Calculated properties

We ran HSE06+D3(BJ) on C4N5S3 (P-1) and found that its formation energy is 0.3 eV/atom.
When Mo2Se3Te (P-1) (P-1 order with 46% unlike pairs) is calculated with BEEF-vdW (remark: doubtful: it includes the strain energy of another functional's geometry), the formation energy is -0.4 eV/atom.
We ran PBEsol on GdKSe2 (R-3m) and found that its formation energy is -1.8 eV/atom.
When CuAgSc2S3Te (Cm) is calculated with r2SCAN, the formation energy is -1.2 eV/atom.
We ran PBEsol on Fr2P3 (Fmmm) and found that its formation energy is -0.4 eV/atom.
We ran r2SCAN on orthorhombic Mn1 Rh1 Zr2 (Cmmm) and found that its formation energy is -0.4 eV/atom.
We ran PET-OMat-S (machine-learned potential) on tetragonal Ge1 Se4 Sr4 Te1 (I4/m) and found that its formation energy is -1.6 eV/atom.
We ran r2SCAN+rVV10 on rhombohedral Ge2 Mn1 Te4 (R-3m) and found that its formation energy is -0.2 eV/atom.